Y2RuPt3Ga4 (space group P-4m2), neutral Ga monovacancy (V_Ga) (site 1 of 3), supercell size: 30 atoms, reference: pure elements by r2SCAN meta-GGA (remark: doubtful: it includes the strain energy of another functional's geometry) => defect formation enthalpy ΔH_f 1.70 eV
SrCuTiH6 (space group F-43m), neutral Cu vacancy, 36-atom cell, from the pure elements by MACE-MPA-0 (machine-learned potential) => defect formation enthalpy ΔH_f 0.54 eV